[r2SCAN+rVV10] ZrWS4 (space group #187) (remark: doubtful): density of states within about 0.4 eV of the Fermi level = 0.156 states/eV per atom
[PET-MAD-S 1.6 (machine-learned potential)] Ti2WGe6 (space group #21): shear modulus (Hill average) = 95.10 GPa, Young's modulus (Hill average) = 228.5 GPa
[DFT-PBE] wurtzite ZnS (space group #186), (10-10) surface, 10.0-Å-thick slab: surface energy = 0.4 J/m2
[r2SCAN+rVV10] BiSbTe3 (space group #12) (remark: doubtful: it includes the strain energy of another functional's geometry): formation energy = -0.2 eV/atom